## structurally distorted (100)-oriented cubic TaN with a bare surface, surface Ta atom (bonded to 5 N and H, and to C of the adsorbate; 0.7 Å below the adsorbate-free surface's top heavy atom) beside intact adsorbed SiMe2(NMe2)2, coverage 0.65 per nm²
PBEsol ΔSCF on r2SCAN+rVV10 geometries results
remark: its lab check passed, but had no case like this; the thin slab distorts; the surface is metastable, as it has a lower form; partly dissociated, with a bond stretched by over 18%; the slab is probably too thin, so it may be 0.4 eV off; its calibration, in a metal, may not carry over
Ta 4f7/2 binding energy (referenced to the Fermi level, calibrated to one measured line): 23.67 eV

## bare Mo(110), Ta atom (in Cl4Ta; bonded to 4 Cl, and to 4 Mo of the surface) of the adsorbed product of the step TaCl5 → TaCl4* + Cl*, coverage 0.89 per nm²
PBEsol ΔSCF on r2SCAN+rVV10 geometries results
remark: its lab check passed, but had no case like this; its calibration, in a metal, may not carry over; the product may have lower forms; less sure for a transition metal in a compound
Ta 4f7/2 binding energy (referenced to the Fermi level, calibrated to one measured line): 23.12 eV

## am-SiO2 with a surface OH concentration of 4.1 per nm², Ta atom (in Cl3Ta; bonded to 3 Cl, and to 2 O of the surface) of the adsorbed product of the step O-H* + O-TaCl4* → (O)2TaCl3* + HCl (earlier: TaCl5 binds at O-H and loses Cl as HCl), coverage 0.69 per nm²
HSE06 ΔSCF on r2SCAN+rVV10 geometries results
remark: its lab check passed, but had no case like this; one small patch, and a learned potential made the glass; the surface is metastable, as it has a lower form; its calibration, in a metal, may not carry over; the product may have lower forms; less sure for a transition metal in a compound
binding energy Eb of the tantalum 4f7/2 level with respect to the vacuum level of the surface without adsorbates (calibrated to one measured line): 33.30 eV

## gaseous (tert-butylimido)tris(dimethylamido)tantalum (Ta(NtBu)(NMe2)3), Ta atom (bonded to 4 N), isolated molecule
HSE06 ΔSCF on r2SCAN+rVV10 geometries results
remark: its lab check passed, but lacked some of these elements; its calibration, in a metal, may not carry over; less sure for a transition metal in a compound
Ta 4f7/2 CEBE (vs. vacuum, calibrated to one measured line): 28.90 eV